DFT results

Task: estimate the r²SCAN on rescaled PBEsol geometries result for a free-standing (110) slab, 1.1 nm thick, of cobalt in Fm-3m (9-layer slab at 300 K, current in the [1-10] direction) (remark: not checked against measurements; a lower magnetic state may have been missed).
Answer: ballistic conductance per width (Fermi level shifted by -0.2 eV) 19.1 G₀/nm, ballistic conductance per width (Fermi level shifted by -0.1 eV) 18.9 G₀/nm, ballistic conductance per width (Fermi level shifted by +0.1 eV) 18.1 G₀/nm and ballistic conductance per width (Fermi level shifted by +0.2 eV) 18.6 G₀/nm

Q: What does r²SCAN+rVV10 on rev-vdW-DF2 geometries give for an ordered monolayer of the alcohol C10H5F17O (R-OH → RO* + ½ H2, R = 1H,1H,2H,2H-perfluorodecyl) on bare TiN(100) (3.74 molecules per nm², 2 per cell) (remark: this kind of calculation missed its lab check; such changes were mostly too negative)?
A: The change in work function on coating is 2.11 eV.

Q: What does r2SCAN give for calcium at the Σ5 (310)[001] symmetric tilt grain boundary in bcc molybdenum (solute on the Mo site 2.1 Å away from the interface plane, boundary area of 0.78 nm² per solute atom) (remark: this method missed its lab check)?
A: The segregation energy from a substitutional site in bulk Mo (negative if bound) is -0.36 eV.

Q: What does r²SCAN+rVV10 give for a single Ge adatom on bare CoSi2(111), ending in a Si-Co-Si trilayer (remark: not checked against measurements)?
A: The adsorption energy from the free atom (negative if bound) is -4.778 eV.